compound; space group; system; functional; remark; result; experiment
Pd₂ZnZr₃; P4mm; neutral vacant zinc site, 24-atom cell, from the pure elements; HSE06; doubtful: it includes the strain energy of another functional's geometry; formation energy 1.70 eV; -
Ga₆Se₅Te; P3m1; neutral vacant selenium site (site 3 of 5), 36-atom cell, from the pure elements; r²SCAN+D3(BJ); -; formation energy 3.46 eV; -
A15 IrTi₃; -; -; vdW-DF-C09; -; near-Fermi-level density of states (DOS, window half-width ≈ 0.4 eV) 1.336 states/eV per atom; -
In₂Ru; P4/mmm; neutral ruthenium-on-indium antisite, 24-atom cell; MS-PBEl; -; near-Fermi-level density of states (DOS, window half-width ≈ 0.4 eV) 0.605 states/eV per atom; -
Pd2AuAg2In2; C2/m; (110) surface, 11.3 Å film; r²SCAN; -; surface energy σ 1.08 J m⁻²; -
Br₂TaTe₂; C2/m; iodine incorporated on the tellurium sublattice (4-fold site), 1 in 16; r²SCAN+D3(BJ); -; energy of substitution -0.17 eV; -
Ca2CoCuN2; Pmmm; -; r²SCAN+rVV10; -; highest spin magnetic moment among all atomic sites 1.446 μB; -
As₂Ga₃In₂N₃(0 1 0) surface; Cm; 7.2 Å film; r²SCAN+D3(BJ)-ATM; -; computed band gap 1.12 eV; -
Al₃InPt₄Ta₄; P4̄3m; -; HSE06; -; heat of formation -0.77 eV per atom; -
Pt₂S₂Se₄Ti; P3̄m1; -; vdW-DF2; doubtful: the average over energy may be far from the value at the Fermi level itself, and can even change the other way; near-Fermi-level density of states (DOS, window half-width ≈ 0.4 eV) 0.331 states/eV per atom; -
AgAl₆CuNi₂; P3m1; neutral vacant aluminum site (next to 1 Ag, 6 Al and 4 Ni), 40-atom cell; GGA-PBEsol; -; near-Fermi-level density of states (DOS, window half-width ≈ 0.4 eV) 0.225 states/eV per atom; -
In₂Ir₂Sr(1 0 0) surface; I4/mmm; 9.0 Å film; r²SCAN; -; computed band gap 0.00 eV; -
AgCu₂Hf₂Pd; I4/mmm; -; HSE06; -; cell volume per atom 16.5 Å3/atom; -
PtV₈; I4/mmm; -; MEAM (force field); -; cell volume per atom 14.0 Å3/atom; -
Co₂NiTe₄; I4₁/amd; -; optB86b-vdW; -; near-Fermi-level density of states (DOS, window half-width ≈ 0.4 eV) 0.450 states/eV per atom; -
InLuO₃; Cmcm; -; GGA-PBEsol; -; cell volume per atom 12.0 Å3/atom; -
YbB6; Pm-3m; (110) surface, 11.6 Å film; r²SCAN; -; work function 5.24 eV; YbB6 (Pm-3m): work function 3.13 eV (thermionic)
Cl₄Cs₃K; Cmmm; neutral vacant cesium site (site 2 of 2), 32-atom cell; GGA-PBEsol; -; "M_tot per cell 0.995 μB; highest spin magnetic moment among all atomic sites 0.115 μB"; -
Ga₂MnS₂Se₂; P1; neutral interstitial sulfur, 35-atom cell, from the pure elements; r²SCAN+rVV10; doubtful: it includes the strain energy of another functional's geometry; formation energy 1.25 eV; -
Zr2W2C3; R-3m; -; HSE12s; -; computed band gap 0.00 eV; -
BeCd3S2Te2; R3m; neutral H interstitial, 32-atom cell; HSE06; -; "computed width of the largest electronic gap close to EF 1.209 eV; computed energy gap between occupied and unoccupied states 0.000 eV"; -
BaIrO₆Sc(112̄0) surface; P312; 8.0 Å film; GGA-PBEsol; -; surface energy σ 0.70 J m⁻²; -
Zr2CoSi2; C2/m; (001) surface, 8.2 Å film; vdW-DF3-opt2; -; near-Fermi-level density of states (DOS, window half-width ≈ 0.2 eV) 0.916 states/eV per atom; -
Ce₂Ge₂In; P4/mbm; -; GGA-PBEsol; -; net magnetic moment μ 0.26 μ_B/atom; -
NaCrSe2; R3m; (11-20) surface, 5.6 Å film; LDA; -; highest spin magnetic moment among all atomic sites 3.534 μB; -
Fe₆Nb₇ mu phase(101̄1) surface; -; 4.2 Å film; GGA-PBEsol; -; "near-Fermi-level density of states (DOS, window half-width ≈ 0.2 eV) 1.389 states/eV per atom; DOS spin polarization near EF -5.39 %; highest spin magnetic moment among all atomic sites 2.411 μB"; -
SbSiTi; P4/nmm; -; N12-SX; -; computed band gap 0.00 eV; -
Ta₁₀W(1 0 0) surface; C2/m; 5.8 Å film; HSE06; -; near-Fermi-level density of states (DOS, window half-width ≈ 0.2 eV) 0.665 states/eV per atom; -
MoIr2; Cmcm; (001) surface, 10.9 Å film; HSE06; doubtful: it includes the strain energy of another functional's geometry; surface energy σ 3.00 J m⁻²; -
Zr5TiPd10; I4mm; -; r²SCAN; -; cell volume per atom 17.2 Å3/atom; -
Ir₃Nb(101̄0) surface; P6₃/mmc; 9.6 Å film; HSE06; -; work function 4.53 eV; -
Ge₁₁Sn; R3; neutral germanium-on-tin antisite, 48-atom cell, Sn-rich; HSE06; doubtful: it includes the strain energy of another functional's geometry; formation energy -0.23 eV; -